DFT results

r²SCAN+rVV10 run on Sr4Mg3Al(110) surface in #123, 14.3 Å film (remark: doubtful: it includes the strain energy of another functional's geometry) finished: E_surf = 0.62 J/m²
DFT-HSE06 run on Sc4ZrPd5 in P4/mmm, (110) surface, 4.6 Å film (remark: doubtful: it includes the strain energy of another functional's geometry) finished: E_surf = 1.21 J/m²
DFT (LDA) run on TiPdNiSn(110) surface in #216, 8.8 Å film (remark: doubtful: it includes the strain energy of another functional's geometry) finished: E_surf = 1.62 J/m²
AM05 run on Hf3Pd2In3 in P-62m, (10-10) surface, 12.9 Å film (remark: doubtful: it includes the strain energy of another functional's geometry) finished: E_surf = 1.91 J/m²